DFT results

r²SCAN+rVV10 gives the band of the torsion of OH bonded to Si (one mode per cell) at the reacting site before the step Hf-O-H* + HfCl4 → Hf-O-HfCl3* + HCl (earlier: HfCl4 binds at O-H and loses Cl as HCl, then H2O replaces the grafted group's Cl with OH, releasing HCl (three times)) on α-cristobalite SiO2(101) surface with 4.9 single silanol groups per nm² (A_cell = 1.6 nm²) (remark: not checked against measurements) an IR intensity per cell with the field normal to the surface of 16 km/mol.